Calculated properties

At the DFT (LDA) level, MgNi2Al (P4/mmm) (+0.75% uniaxial strain along [110]) shows a volume of 12.3 Å3/atom.